With r2SCAN on HSE06 geometries, we obtain for the N$_{\mathrm{O}}$-N$_{\mathrm{O}}$ complex in rutile tin dioxide (charge +1, spin 1/2, about C1 symmetry, nucleus: O with 3 Sn at 2.06 Å, 3.73 Å from the atom with the most spin) (remark: this charge is never the stable one; in a test radical the isotropic part was over 25% off the all-electron value) an isotropic ¹⁷O hyperfine coupling a of -9.34 MHz and an axial ¹⁷O hyperfine coupling b (A∥ = a + 2b) of -3.29 MHz. Calculations on the third transition state in the aqueous cleavage of the Si-Si bond of SiH(OH)-Si on an edge of a ten-atom cage cut from silicon and capped with H, as on a (100) face (a cluster model of silicon) by HF2⁻ with NH4⁺ (3 further explicit waters, etchant at 1 mol/L, its parts already together, associative path; at this point: 2 H transfers) with B3LYP-D4/C-PCM yield a Si-Si distance (bond to the leaving group) of 4.176 Å and a magnitude of the imaginary frequency of 818 cm-1. Calculations on the band of the O-H stretch of hydrogen-bonded OH bonded to Si (the lower in wavenumber of 2 such; one mode per cell) at the reacting site after the step O-HfCl3* + glycol → O-HfCl2(OCH2CH2OH)* + HCl (earlier: HfCl4 binds at O-H and loses Cl as HCl) on (101)-oriented alpha-cristobalite SiO$_2$ with 4.9 Q3 Si-OH surface sites per nm² (1.6 nm² cell) with rev-vdW-DF2 (remark: such values missed their lab check in r2SCAN+rVV10; the product may have lower forms) yield a harmonic wavenumber of 3126 cm-1. Calculations on Ru(PhEt)(chd) adsorbed on Ru(10-15) precovered with 5.9 O per nm² (1.69 nm² cell, PhEt: ethylbenzene, chd: 1,3-cyclohexadiene) with rev-vdW-DF2 (remark: a bond is so stretched that an adsorbate may be little more than its pieces; the layer rearranges into a higher form than its reference, and a lower one may exist; the search may have missed a lower arrangement of the layer) yield a shortest bond from adsorbate Ru to surface Ru of 2.54 Å, a shortest bond from adsorbate C to surface Ru of 2.16 Å, a longest C-C bond length within the adsorbate of 1.54 Å, a Ru-H bond length within the adsorbate of 1.96 Å and a Ru-C bond length within the adsorbate of 2.16 Å. With r2SCAN meta-GGA, we obtain for the C$_{\mathrm{O}}$-Ga$_{\mathrm{Hf}}$ complex in HZO (HfZrO$_4$) (Pc) (polar orthorhombic phase, Hf and Zr in alternate (001) planes, charge +1, on the O site with 2 Hf at 2.12 to 2.24 Å and 2 Zr at 2.15 to 2.26 Å, atom: Zr with 6 O at 2.03 to 2.27 Å and 1 C at 2.36 Å, 2.3 Å from the defect) a Bader charge of Zr (ground state) of 2.56 e and a change in the Bader charge of Zr (from the perfect crystal) of -0.12 e. With DFT (PBEsol), we obtain for the band of the rock of CH2 bonded to two C (the higher in wavenumber of 2 such; one mode per cell) at the reacting site after the step Ru(chd)(CO)3 → Ru(chd)(CO)2* + CO (chd = 1,3-cyclohexadiene) on β-Si3N4(0001) with 6.0 NH2 and 6.0 NH per nm² (1.5 nm² cell) (remark: such values missed their lab check in r2SCAN+rVV10; the product may have lower forms) a harmonic wavenumber of 1001 cm-1. With ωB97M-V/SMD//B3LYP-D4, we obtain for the Si(NHSiH$_3$)(OH)$_2$-NHSiH$_3$ cluster (model of Si3N4) at the intermediate of aqueous Si-N bond cleavage by the H$_2$PO$_4$⁻ anion (3 further explicit waters, etchant at 1 mol/L, associative path; at this point: adduct) a Si-N Wiberg bond order (bond to the leaving group) of 0.37, an intrinsic atomic orbital charge on the central Si of 1.80 e and an intrinsic atomic orbital charge on the leaving N of -0.94 e. With rev-vdW-DF2, we obtain for the band of the antisymmetric deformation of CH3 bonded to Si (mixed with the antisymmetric deformation of CH3 bonded to N; 7 modes per cell) at the reacting site after the step SiMe3(NMe2) → SiMe3* + NMe2* on bare InP(110) (1.5 nm² cell) (remark: not checked against measurements; the product may have lower forms) an infrared intensity (per cell, field normal to the surface) of 4.7 km/mol.